## InPt (0001) surface [#191]
the study of adsorption in BEEF-vdW (on RPBE's structures) results
spread of the adsorption energy of COOH over BEEF-vdW's ensemble: 0.19 eV
spread of the adsorption energy of HCOO over BEEF-vdW's ensemble: 0.26 eV
spread of the adsorption energy of COOH less that of HCOO over BEEF-vdW's ensemble: 0.21 eV